{"formula": "atomic N adsorbed on α-cristobalite SiO2(101) with 4.9 single silanols per nm²", "case": "coverage 0.61 per nm², reacted: NH (with H from the surface, on O)", "xc": "HSE06-D3//r2SCAN+rVV10", "remark": "the same calculation in r2SCAN+rVV10 missed its lab check; other products may be lower", "reactive adsorption energy from the gas (negative if exothermic) [eV]": -1.80}
{"formula": "adsorbed SiCl4 on a bare α-Al2O3 (0001) surface", "case": "coverage 0.73 per nm², reacted: split into SiCl3 (on Al and O) and Cl (on Al), 1 Si-Cl bond opened", "xc": "RPBE-D3//r2SCAN+rVV10", "remark": "not checked against measurements; other products may be lower", "reactive adsorption energy from the gas (negative if exothermic) [eV]": -2.02}
{"formula": "hexafluoroacetylacetone (enol) adsorbed on bare monoclinic HfO2(-111)", "case": "coverage 0.76 per nm², reacted: split into C5HO2F6 (on Hf) and H (on O), 1 O-H bond opened", "xc": "rev-vdW-DF2//r2SCAN+rVV10", "remark": "not checked against measurements; other products may be lower", "reactive adsorption energy from the gas (negative if exothermic) [eV]": -2.40}
{"formula": "SOCl2 adsorbed on a bare TiSi2 (C54) (001) slab", "case": "coverage 0.64 per nm², reacted: split into S (on Si and Ti), O (on Si and Ti) and 2 × Cl (on Ti), 1 S-O and 2 S-Cl bonds opened", "xc": "optB88-vdW", "remark": "not checked against measurements; the slab relaxes otherwise than in r2SCAN+rVV10; the thin slab distorts; the surface is metastable, as it has a lower form", "reactive adsorption energy from the gas (negative if exothermic) [eV]": -9.83}
{"formula": "SF6 adsorbed on Si(100)-(2×1), with one H on each dimer atom", "case": "coverage 0.85 per nm², reacted: split into SF4 (unbound) and 2 × F (on Si), 2 S-F bonds opened", "xc": "rev-vdW-DF2//r2SCAN+rVV10", "remark": "not checked against measurements; other products may be lower", "reactive adsorption energy from the gas (negative if exothermic) [eV]": -3.90}
{"formula": "NF3 adsorption on Ge(100)-2×1 with a single H on each atom of every dimer", "case": "coverage 0.78 per nm², reacted: split into NF2 (on Ge) and F (on Ge), 1 F-N bond opened", "xc": "r2SCAN+rVV10", "remark": "not checked against measurements; other products may be lower", "reactive adsorption energy from the gas (negative if exothermic) [eV]": -2.13}
{"formula": "tricarbonyl(2,3-dimethylbutadiene)ruthenium adsorbed on Mo(110), with half a layer of O in threefold hollows (2×1)", "case": "coverage 0.89 per nm², reacted: split into RuC8H10O2 (on Mo and O) and CO (on Mo), 1 Ru-C bond opened", "xc": "vdW-DF2", "remark": "not checked against measurements; other products may be lower", "reactive adsorption energy from the gas (negative if exothermic) [eV]": -0.57}
{"formula": "CF2 adsorbed on hydroxylated β-Ga2O3(010), with 5.8 terminal OH and 5.8 bridging OH per nm²", "case": "coverage 0.73 per nm², reacted: CHOF2 (with OH from the surface, on Ga)", "xc": "ωB97M-V//r2SCAN+rVV10", "remark": "not checked against measurements; other products may be lower", "reactive adsorption energy from the gas (negative if exothermic) [eV]": -1.71}
{"formula": "HCl adsorbate on a clean TiC(100) substrate", "case": "coverage 0.82 per nm², reacted: split into Cl (on Ti) and H (on C), 1 Cl-H bond opened", "xc": "RPBE", "remark": "the same calculation in r2SCAN+rVV10 missed its lab check", "reactive adsorption energy from the gas (negative if exothermic) [eV]": -1.17}
{"formula": "CF3COOH adsorbed on Co(0001) precovered with 1 ML H in fcc hollows", "case": "coverage 1.19 per nm², reacted: C2H2O2F3 (with H from the surface, on Co)", "xc": "vdW-DF2", "remark": "not checked against measurements; other products may be lower", "reactive adsorption energy from the gas (negative if exothermic) [eV]": -0.33}
{"formula": "Si2Cl6 adsorbed on hydroxylated wurtzite ZnO(10-10), with 3.0 terminal OH, 3.0 bridging OH and 3.0 H2O per nm²", "case": "coverage 0.75 per nm², reacted: split into Si2Cl5 (on O) and Cl (unbound), 1 Si-Cl bond opened", "xc": "rev-vdW-DF2//r2SCAN+rVV10", "remark": "not checked against measurements; other products may be lower", "reactive adsorption energy from the gas (negative if exothermic) [eV]": -1.67}
{"formula": "SiMe3Cl adsorbed on hydroxylated bixbyite Y2O3(111), with 3.1 bridging OH per nm²", "case": "coverage 0.52 per nm², reacted: split into SiC3H9 (on O) and Cl (on Y), 1 Si-Cl bond opened", "xc": "HSE06-D3//r2SCAN+rVV10", "remark": "not checked against measurements; other products may be lower", "reactive adsorption energy from the gas (negative if exothermic) [eV]": -3.34}